Compound & Symmetry & System & Method & Remark & Formation energy [eV atom⁻¹] \\
\hline
Ti2MoAlC2 & P63mc & - & DFT (r2SCAN) & - & -0.75 \\
tetragonal BaO9Sr2Zr3 & P4/mmm, tetragonal & - & DFT-PBEsol & - & -3.37 \\
monoclinic C4HfNbTa2V2 & Pm, monoclinic & - & AM05 & - & -0.62 \\
tetragonal Li2O6SiW & P4/m, tetragonal & - & DFT-PBEsol & - & -2.27 \\
trigonal FLi2 & P-3m1, trigonal & - & DFT-PBE & - & -1.87 \\
AlSc2InN4 & P4/mmm & - & DFT (r2SCAN) & doubtful: it includes the strain energy of another functional's geometry & -1.28 \\
InAlAsSb & P3m1 & - & DFT-PBEsol & - & -0.17 \\
monoclinic C3O8Ti & C2, monoclinic & - & DFT-PBEsol & - & -1.47 \\
monoclinic ordered In0.5Ga0.5AlSe3 & Cm, monoclinic & - & MS2 & doubtful: it includes the strain energy of another functional's geometry & -0.69 \\
Ga3AlSe6 & Cm & - & SevenNet-0 (machine-learned potential) & doubtful: it relaxed to a cell whose proportions differ from the given one's by over 8% & -0.59 \\
orthorhombic ordered Mg0.5Cd0.5BC & Pmm2, orthorhombic & - & DFT-PBEsol & - & 0.31 \\
monoclinic Se2Zr & P2_1/c, monoclinic & - & r²SCAN+rVV10 & doubtful: it includes the strain energy of another functional's geometry & -1.48 \\
FeHf2NbO8 & Cmm2 & - & DFT (r2SCAN) & - & -3.13 \\
trigonal Al2GaIn3N6 & P3m1, trigonal & P3m1-type order, 0% pairs of dissimilar atoms & PBE+D3 & doubtful: it includes the strain energy of another functional's geometry & -0.60 \\
monoclinic CHf2N2Zr & Pm, monoclinic & - & DFT-PBEsol & - & -1.69 \\
AgAuNi2In8 & P422 & - & DFT-PBE & doubtful: it includes the strain energy of another functional's geometry & -0.02 \\
Cd7Ge & P4/mmm & - & DFT-PBE & doubtful: it includes the strain energy of another functional's geometry & 0.07 \\
trigonal ordered In0.375Ga0.375Al0.25Sb & P3m1, trigonal & - & PET-OMat-S (machine-learned potential) & - & -0.11 \\
rhombohedral GeHfO4 & R-3m, rhombohedral & - & DFT-PBEsol & - & -2.27 \\
SnAlS2F & P4/mmm & - & PET-MAD-S 1.6 (machine-learned potential) & - & -1.48 \\
orthorhombic BiLi2Ni2O6 & C222_1, orthorhombic & - & PBE+U & - & -1.51 \\
monoclinic Li3Nb2O9Ta & Cm, monoclinic & - & MACE-MPA-0+D3(BJ) (machine-learned potential) & - & -2.64 \\
tetragonal AgCa2Ge & P4/mmm, tetragonal & - & DFT-PBE & - & -0.47 \\
AuGa & Cmmm & - & rSCAN & doubtful: it includes the strain energy of another functional's geometry & -0.08 \\
Ni9Al2Ge & P4/mmm & - & DFT-PBE & doubtful: it includes the strain energy of another functional's geometry & -0.37 \\
TaSi3Ge4 & Amm2 & - & LAK & doubtful: it includes the strain energy of another functional's geometry & 0.41 \\
monoclinic TaW7 & C2/m, monoclinic & - & PET-OMat-S (machine-learned potential) & - & -0.05 \\
tetragonal ordered Sr0.5Ca0.5HfO3 & I-42m, tetragonal & - & SevenNet-l3i5 (machine-learned potential) & - & -3.37 \\
hexagonal PbSe2Zn & P-6m2, hexagonal & - & rev-vdW-DF2 & - & -0.37 \\
tetragonal O3ScY & I4/mcm, tetragonal & - & DFT-PBE & doubtful: it includes the strain energy of another functional's geometry & -3.36 \\
orthorhombic In2LaPd & Cmmm, orthorhombic & - & MACE-MPA-0 (machine-learned potential) & doubtful: it relaxed to a cell whose proportions differ from the given one's by over 8% & -0.63 \\
tetragonal C4DyFe4 & P4_2/n, tetragonal & - & DFT-PBE & - & 0.02 \\